{"formula": "Hf3Nb5C2N6", "sg": "#38", "case": "under biaxial strain of +1% in the (001) plane", "xc": "r²SCAN", "remark": "doubtful", "strain energy [meV/atom]": 3.754}
{"formula": "InGaAs2", "sg": "#156", "case": "under biaxial strain of -1% in the (0001) plane", "xc": "PET-OMat-S (machine-learned potential)", "strain energy [meV/atom]": 1.993, "average in-plane stress (tensile positive) [GPa]": -1.225}
{"formula": "CdSSe4", "sg": "#31", "case": "+1.6% uniaxial deformation along [100]", "xc": "MACE-MPA-0+D3(BJ) (machine-learned potential)", "strain energy [meV/atom]": 0.871, "uniaxial normal stress (compression negative) [GPa]": 0.556}
{"formula": "molybdenum trioxide", "case": "isolated sheet, +2.4% in-plane biaxial strain", "xc": "PBEsol", "strain energy [meV/atom]": 8.442, "mean in-plane 2D stress (positive = tensile) [N/m]": 3.407}
{"formula": "MoGeSi", "sg": "I4mm", "case": "+1.5% biaxial strain in the (001) plane", "xc": "PET-OMAD-S (machine-learned potential)", "strain energy [meV/atom]": 7.651, "average in-plane stress (tensile positive) [GPa]": 5.710}
{"formula": "CdI2-type magnesium iodide", "sg": "#164", "case": "shear strain of +2.25% between the [1-100] and [11-20] directions", "xc": "PBE+D3(BJ)+SOC", "strain energy [meV/atom]": 0.960, "shearing stress (τ) [GPa]": 0.425}
{"formula": "CdZn6O7", "sg": "Imm2", "case": "+2.4% biaxial strain in the (010) plane", "xc": "MACE-MPA-0 (machine-learned potential)", "strain energy [meV/atom]": 8.601, "average in-plane stress (tensile positive) [GPa]": 4.424}
{"formula": "ZrSnSe4", "case": "isolated sheet, +1.2% in-plane uniaxial strain perpendicular to the shortest lattice vector", "xc": "PET-MAD-S 1.6 (machine-learned potential)", "strain energy [meV/atom]": 0.972, "uniaxial stress (tension positive) [N/m]": 0.610}
{"formula": "h-BN", "sg": "P63/mmc", "case": "+1% biaxial strain in the (0001) plane, other dimensions held", "xc": "rev-vdW-DF2", "strain energy [meV/atom]": 5.714, "average in-plane stress (tensile positive) [GPa]": 10.31}
{"formula": "ScGaN2", "sg": "#12", "case": "under biaxial strain of +3% in the (001) plane", "xc": "LDA", "strain energy [meV/atom]": 21.03, "average in-plane stress (tensile positive) [GPa]": 10.31}
{"formula": "Sn2PtS3Se3", "sg": "#8", "case": "under biaxial strain of +0.8% in the (001) plane", "xc": "r2SCAN+rVV10", "strain energy [meV/atom]": 1.435, "average in-plane stress (tensile positive) [GPa]": 1.233}
{"formula": "In2GeSiO7", "sg": "#8", "case": "under biaxial strain of +1.2% in the (001) plane", "xc": "PBEsol", "strain energy [meV/atom]": 1.565, "average in-plane stress (tensile positive) [GPa]": 1.907}
{"formula": "In8Te2Se3S3", "sg": "#156", "case": "-1.6% uniaxial deformation along [1-100]", "xc": "PBE+D3(BJ)", "strain energy [meV/atom]": 1.295, "uniaxial normal stress (compression negative) [GPa]": -0.855}
{"formula": "Co3GeSi2", "sg": "#65", "case": "under biaxial strain of +2% in the (010) plane, other dimensions fixed", "xc": "PBEsol", "remark": "doubtful", "strain energy [meV/atom]": 10.91}
{"formula": "ZnCdP2S6", "case": "isolated sheet, -1% in-plane biaxial strain", "xc": "PET-OMat-S (machine-learned potential)", "strain energy [meV/atom]": 1.683, "mean in-plane 2D stress (positive = tensile) [N/m]": -0.842}
{"formula": "WMo2Re2S10", "case": "sheet, +2.4% biaxial strain in its plane", "xc": "PET-OMat-S (machine-learned potential)", "strain energy [meV/atom]": 15.25, "mean in-plane 2D stress (positive = tensile) [N/m]": 3.288}